Within rev-vdW-DF2, a 3-layer stack of H-MoTe2 in AbA BcB AbA stacking (stacking read from the bottom up, capitals denote anions, perpendicular displacement field D/ε0, positive from bottom to top, ions clamped, steps taken as upper minus lower vacuum with the bare field's potential drop subtracted) (remark: not checked against measurements) is found to have a potential step ΔV under a vertical field of -2 V/nm of -3838.6 mV, a potential step ΔV under a vertical field of -1 V/nm of -1918.9 mV, a potential step ΔV under a vertical field of -0.4 V/nm of -767.7 mV, a potential step ΔV under a vertical field of 0 V/nm of 0.0 mV, a potential step ΔV under a vertical field of 0.4 V/nm of 767.7 mV and a potential step ΔV under a vertical field of 1 V/nm of 1918.9 mV.
aqueous-phase [Cu(H2O)4]+ (tetrahedral geometry, singlet state) was studied in ωB97M-V/SMD//B3LYP-D4 with 12 explicit outer waters, where its mean net charge of the outer water shell from IAO population analysis equals 0.32 e.